First-principles data

| Formula | Symmetry | System | Functional | Remark | Result |
|---|---|---|---|---|---|
| Cu | #225 | ordered alloy formed by replacing 1 out of every 16 Cu atoms with Si, Cu15Si (neutral, Im-3m), loaded in tension along [110] with the transverse and shear stresses relaxed | DFT (PBEsol) | not checked against measurements; earlier instabilities weren't tested | ideal strength in tension (first peak of the true stress vs. strain curve) 5.24 GPa; engineering tensile strain at peak stress 7.0 %; Δσ_ideal/σ_ideal(pure host) -7.7 % |
| W | #229 | ordered alloy formed by replacing 1 out of every 16 W atoms with Se, uncharged W15Se ordered cell, symmetry Pm-3m, pulled along [100] under uniaxial stress | DFT (PBEsol) | not checked against measurements; earlier instabilities weren't tested | ideal strength in tension (first peak of the true stress vs. strain curve) 25.1 GPa; engineering tensile strain at peak stress 13.4 %; Δσ_ideal/σ_ideal(pure host) -15.8 % |
| Ti2AlC | P63/mmc | MAX-phase structure, in tension along [10-10], other stresses relaxed | DFT (PBEsol) | the same calculation in r2SCAN missed its lab check; in r2SCAN an instability sets in before the peak | ideal strength in tension (first peak of the true stress vs. strain curve) 30.6 GPa |
| Ni3Sn4 | #12 | Ni3Sn4 prototype, axes b < c < a, β = 105°, pulled along [001] with the remaining stresses relaxed to zero | DFT (PBEsol) | the same calculation in r2SCAN missed its lab check | ideal strength in tension (first peak of the true stress vs. strain curve) 7.37 GPa |
| SrF2 | Fm-3m | fluorite-type structure, in tension along [100], other stresses relaxed | HSE06 on r2SCAN geometries | the same calculation in r2SCAN missed its lab check; in r2SCAN an instability sets in before the peak | theoretical tensile strength (estimated at the strain of the r2SCAN stress peak) 34.1 GPa |
| RuSi | Pm-3m | in tension along [210], other stresses relaxed | RPBE | the same calculation in r2SCAN missed its lab check; in r2SCAN an instability sets in before the peak | ideal strength in tension (first peak of the true stress vs. strain curve) 25.4 GPa |
| WC | P-6m2 | WC-type structure, under a constant hydrostatic tension of 2 GPa, in tension along [2-1-10], other stresses relaxed, stress and strain counted from the hydrostatic state | r2SCAN meta-GGA | not checked against measurements | ideal strength in tension (first peak of the true stress vs. strain curve) 67.9 GPa; engineering tensile strain at peak stress 25 % |
| Ti5Si3 | #193 | Mn5Si3-type phase, stretched in the [0001] direction under uniaxial stress conditions | RPBE | the same calculation in r2SCAN missed its lab check; in r2SCAN an instability sets in before the peak | ideal strength in tension (first peak of the true stress vs. strain curve) 22.8 GPa |